Simulation summary

* Y2AuCuSi2 (#187), Ni incorporated on the Cu sublattice, 1 in every 4 substituted: PET-OMat-S (machine-learned potential) substitution energy E_sub -0.32 eV
* WAl5 (#182), Lu incorporated on the W sublattice, 1 in every 8 substituted: DFT-LDA (remark: doubtful: it includes the strain energy of another functional's geometry) substitution energy E_sub 0.76 eV
* La2Zn5Sn (#11), Ba incorporated on the La sublattice (15-fold site), 1 in every 8 substituted: r2SCAN+rVV10 substitution energy E_sub 1.38 eV
* Ba2F2BrI (#99), Te incorporated on the Br sublattice, 1 in every 4 substituted: r2SCAN+D3(BJ)-ATM substitution energy E_sub 3.29 eV
* YAlGeO5 (#55), F incorporated on the O sublattice (next to 2 Ge), 1 in every 20 substituted: SevenNet-0+D3(BJ) (machine-learned potential) substitution energy E_sub 0.49 eV
* rhombohedral potassium niobate (#160), Sc incorporated on the Nb sublattice, 1 in every 7 substituted: AM05 (remark: doubtful: it includes the strain energy of another functional's geometry) substitution energy E_sub 2.35 eV
* VCrB2 (Amm2), Ti substituting for V, 1 in 7: r2SCAN meta-GGA substitution energy E_sub -0.17 eV
* α-germanium telluride, Nb incorporated on the Ge sublattice, 1 in every 27 substituted: HSE06 hybrid DFT substitution energy E_sub 0.21 eV
* Ga4Al2PAs5 (#146), Bi incorporated on the As sublattice (site 2 of 3), 1 in every 20 substituted: SevenNet-l3i5 (machine-learned potential) substitution energy E_sub 1.27 eV
* Ti2Ni-type Hf2Rh, Zr incorporated on the Hf sublattice (6-fold site), 1 in every 16 substituted: r2SCAN meta-GGA substitution energy E_sub 0.07 eV
* Hf3TiN4 (C2/m), O substituting for N (site 1 of 5), 1 in 24: DFT (PBEsol) substitution energy E_sub -1.19 eV
* Mg3Cd3Zn2S8 (P-4), Be substituting for Mg (site 1 of 2), 1 in 6: MS1 (remark: doubtful: it includes the strain energy of another functional's geometry) substitution energy E_sub 1.11 eV
* TiCoSi (#189), vanadium incorporated on the Ti sublattice, 1 in every 9 substituted: r2SCAN meta-GGA substitution energy E_sub 0.60 eV
* Mo4InGeC2 (#187), Cl incorporated on the C sublattice, 1 in every 8 substituted: HSE06 hybrid DFT substitution energy E_sub 2.91 eV
* ThCdNAs (#166), C incorporated on the N sublattice, 1 in every 8 substituted: DFT (PBEsol) substitution energy E_sub 3.83 eV
* MgAu5As (#123), Ni incorporated on the Au sublattice (10-fold site), 1 in every 20 substituted: DFT (PBEsol) substitution energy E_sub 0.08 eV